Simulation summary

1. Na2ThP2 in P-3m1, Si substituting for P, 1 in 18: r2SCANh theoretical largest energy gap near the Fermi level 0.928 eV, total magnetization of the cell 1 Bohr magnetons, largest local spin magnetic moment μ_spin 0.188 Bohr magnetons